Simulation summary

With r2SCAN+rVV10//rev-vdW-DF2, we obtain for CH3CH(CH3)OH* → CH3CH(CH2)OH* + H* on Cp-precovered Rh(111) (1.9 Cp/nm²) (surface cell area 1.57 nm²) (remark: the same calculation in rev-vdW-DF2 missed its lab check on clean surfaces' barriers; the slab's lower magnetic state isn't used; the clean surface's cell may differ in width) an energy of the transition state less that on the clean surface, both relative to the gas of 0.19 eV.
With optB88-vdW//rev-vdW-DF2, we obtain for the reaction Ru(CH2CHCHCH2)(PhEt)* → Ru(CH2CHCCH2)(PhEt)* + H* on Ru(10-15) precovered with 5.9 O per nm² (1.69 nm² cell, PhEt: ethylbenzene) (remark: the same calculation in rev-vdW-DF2 missed its lab check on clean surfaces' barriers; the layer rearranges into a higher form than its reference, and a lower one may exist; the search may have missed a lower arrangement of the layer; it binds differently on the clean surface) an energy of the transition state less that on the clean surface, both relative to the gas of 1.59 eV.
With RPBE//rev-vdW-DF2, we obtain for CH3CH2OH* dissociation into CH2CH2OH* + H* on the Ir(111) surface at an acac coverage of 3.1 nm⁻² (1.61 nm² cell, acac: acetylacetonate) (remark: the layer has a lower arrangement that the search missed; the layer rearranges into a higher form than its reference, and a lower one may exist; the search may have missed a lower arrangement of the layer; the clean surface's cell may differ in width) an energy of the transition state less that on the clean surface, both relative to the gas of 1.48 eV.
Calculations on the reaction MoHCp(CO)3* → MoH(CO)3* + (Cp)* on Mo(110) precovered with 9.1 NH per nm² (1.75 nm² cell) with optB88-vdW//rev-vdW-DF2 (remark: the same calculation in rev-vdW-DF2 missed its lab check on clean surfaces' barriers; the layer has a lower arrangement that the search missed; the barrier may be far too high, as the path may not begin at the reactant's lowest pose; only an estimate, as no saddle converged; the clean surface's value is doubtful) yield an energy of the transition state less that on the clean surface, both relative to the gas of 1.92 eV.
With rev-vdW-DF2, we obtain for the reaction Ni(dmap)2* → Ni(CH3N(CH3)CH2C(CH3)O)(dmap)* + H* on Ni/Si-terminated NiSi(111) precovered with 3.9 I per nm² (1.54 nm² cell, dmap: 1-dimethylamino-2-propoxide) (remark: this method missed its lab check on clean surfaces' barriers; the saddle has no imaginary mode on a rigid slab; the clean surface was searched harder than the layer) an energy of the transition state less that on the clean surface, both relative to the gas of 1.19 eV.
With RPBE//rev-vdW-DF2, we obtain for the elementary step SiH3Cl* → SiH2Cl* + H* on the Si-precovered (15.8 per nm²) Si-terminated PtSi(011) surface, axes b < a < c (surface cell area 1.58 nm²) (remark: the search may have missed a lower arrangement of the layer; the clean surface was searched harder than the layer) an energy of the transition state less that on the clean surface, both relative to the gas of 0.21 eV.
Calculations on the reaction Ni(CH2CHCH2)(Cp)* → Ni(CH2CCH2)(Cp)* + H* on Ni-terminated δ-Ni2Si(100) (axes b < a < c) precovered with 7.6 H per nm² (surface cell area 1.05 nm²) with RPBE//rev-vdW-DF2 (remark: the surface itself rearranges; the layer rearranges into a higher form than its reference, and a lower one may exist; only an estimate, as no saddle converged; it binds differently on the clean surface) yield an energy of the transition state less that on the clean surface, both relative to the gas of 0.91 eV.
With RPBE//rev-vdW-DF2, we obtain for the step SiH3CH3* → SiH2CH3* + H* on O-precovered CsCl-type RuSi(110) (Ru/Si termination, 13.4 O nm⁻²) (surface cell area 0.97 nm²) (remark: the layer has a lower arrangement that the search missed; the surface itself rearranges; counts from the reactant's rearranged layer; the top may be too high, as its layer is in a higher form than the reactant's; may include a further rebuilding of the surface; the barrier may be too low, as DFT didn't follow the whole path; it binds differently on the clean surface) an energy of the transition state less that on the clean surface, both relative to the gas of 2.63 eV.
Calculations on the reaction AlH3(N(CH3)3)* → AlH2(N(CH3)3)* + H* on Al/Ni-terminated NiAl(110) precovered with 3.0 (EtCp) per nm² (surface cell area 1.64 nm²) with RPBE//rev-vdW-DF2 (remark: the clean surface's cell may differ in width) yield an energy of the transition state less that on the clean surface, both relative to the gas of 0.92 eV.
Calculations on TiI4(ads) → TiI3(ads) + I(ads) on TiSi2(111) (C54 phase, Si termination, H precoverage 17.6 nm⁻²) (surface cell area 1.36 nm²) with r2SCAN+rVV10//rev-vdW-DF2 (remark: the same calculation in rev-vdW-DF2 missed its lab check on clean surfaces' barriers; the layer has a lower arrangement that the search missed; the saddle has no imaginary mode on a rigid slab; the surface itself rearranges; the layer rearranges into a lower form than its reference; the search may have missed a lower arrangement of the layer; may include a further rebuilding of the surface; it binds differently on the clean surface; the clean surface's value is doubtful) yield an energy of the transition state less that on the clean surface, both relative to the gas of 1.54 eV.
With RPBE//rev-vdW-DF2, we obtain for the reaction Si2H6* → SiH3SiH2* + H* on Si-terminated NbSi2(10-12) precovered with 16.3 F per nm² (1.53 nm² cell) (remark: the layer has a lower arrangement that the search missed; the surface itself rearranges; the layer rearranges into a higher form than its reference, and a lower one may exist; may include a further rebuilding of the surface; it binds differently on the clean surface) an energy of the transition state less that on the clean surface, both relative to the gas of 2.18 eV.
Calculations on the reaction Sc(Me-amd)Cp2* → ScCp2* + Me-amd* on Al/Sc-terminated Al3Sc(111) precovered with 2.0 (Cp) per nm² (2.03 nm² cell, Me-amd: N,N'-dimethylacetamidinate) with optB88-vdW//rev-vdW-DF2 (remark: the same calculation in rev-vdW-DF2 missed its lab check on clean surfaces' barriers; the barrier may be too high, as the path starts above the reactants' lowest state; the layer rearranges into a higher form than its reference, and a lower one may exist; DFT didn't follow the whole path; the clean surface's value is doubtful; it binds differently on the clean surface) yield an energy of the transition state less that on the clean surface, both relative to the gas of 2.39 eV.